Computed values

Tl2SrO4 [Pnma, no. 62], element: O, hole: whole / r²SCAN, with a whole hole / first inflection of the O K edge with a whole hole: 529.7 eV / first peak of the O K edge with a whole hole: 530.4 eV / cross-section at the first peak of the O K edge with a whole hole: 0.902 Mb / tallest peak of the O K edge with a whole hole: 535.3 eV
NaCo3GeO8 [R-3m, no. 166], element: O, hole: whole / r²SCAN, with a whole hole (remark: may be 1 to 2 eV off in a magnet with no gap) / first inflection of the O K edge with a whole hole: 530.1 eV / first peak of the O K edge with a whole hole: 530.6 eV / tallest peak of the O K edge with a whole hole: 530.6 eV